Simulation summary

compound & symmetry & functional & result \\
\hline
Y2PaBH4 & R3m & DFT (r2SCAN) & net moment 0.00 μB/atom \\
Ba4GeTe2 & I-42d, tetragonal & DFT (r2SCAN) & Debye mean of the sound speeds 1.94 km/s; highest sound speed in any direction 3.38 km/s; lowest sound speed in any direction 1.47 km/s; acoustic impedance of a polycrystal 15.8 MRayl; least lattice thermal conductivity at 300 K by Cahill's model 0.31 W/(m K) \\